CN4Ta2V3 (Amm2) was studied in PET-OMat-S (machine-learned potential), where its energy of formation equals -1.0 eV/atom.
B4CoMn3 (Pm) was studied in PET-OMat-S (machine-learned potential), where its energy of formation equals -0.5 eV/atom.
Ge2OTeZr2 (P4mm) was studied in MACE-MPA-0 (machine-learned potential), where its energy of formation equals -1.0 eV/atom.
HgZnSeTe (Amm2) was studied in DFT (PBE), where its energy of formation equals -0.2 eV/atom.